C26H37ClO6SSi (P1); HSE; calculated direct band gap: 3.76 eV; calculated band gap including spin-orbit coupling: 3.72 eV
V4GaAsN2 (P-6m2); r²SCAN; optical reflectivity R at 450 nm: 49 %; optical reflectivity R at 550 nm: 56 %; optical reflectivity R at 633 nm: 53 %; optical reflectivity R at 650 nm: 54 %
Sc3MgIn4 (I4/mmm); r²SCAN; unscreened free-electron (Drude) plasma energy: 4.06 eV; lowest of the three principal unscreened plasma energies: 3.60 eV; lowest-energy plasmon: 12.57 eV; α$_{s}$ (opaque sample): 44 %; daylight transmittance of a 10 nm film: 23 %; hyperbolic window width: 0.00 eV
monoclinic Au$_{2}$BiCaSb (P2$_{1}$/m); r²SCAN+rVV10; unscreened free-electron (Drude) plasma energy: 2.96 eV; lowest of the three principal unscreened plasma energies: 1.57 eV; lowest-energy plasmon: 11.92 eV; α$_{s}$ (opaque sample): 44 %; daylight transmittance of a 10 nm film: 20 %; hyperbolic window width: 0.04 eV
TaMn (Pm-3m); r²SCAN; lightness (L*): 81; color coordinate a*: -1; b* (CIELAB color): -1; CIE 1976 a,b chroma: 1
full-Heusler Ru$_{2}$SiTi; r²SCAN; bandgap pressure coefficient α$_{P}$: -7.6 meV/GPa; calculated slope of E$_{g}$ versus the natural logarithm of volume: 2.02 eV; calculated rate of change of the minimum vertical gap with the natural logarithm of volume: -1.60 eV; bulk modulus B: 266 GPa
rhombohedral Al$_{2}$Au$_{4}$YZn (R$\bar{3}$m); r²SCAN; imaginary part of the dielectric constant due to interband transitions at 0.5 eV: 86; imaginary part of the dielectric constant due to interband transitions at 0.75 eV: 63; imaginary part of the dielectric constant due to interband transitions at 1 eV: 45; imaginary part of the dielectric constant due to interband transitions at 1.25 eV: 34; imaginary part of the dielectric constant due to interband transitions at 1.5 eV: 21; imaginary part of the dielectric constant due to interband transitions at 2 eV: 14
tetragonal Al$_{2}$BaIrMg (P4/mmm); r²SCAN; optical reflectivity R at 450 nm: 46 %; optical reflectivity R at 550 nm: 45 %; optical reflectivity R at 633 nm: 41 %; optical reflectivity R at 650 nm: 41 %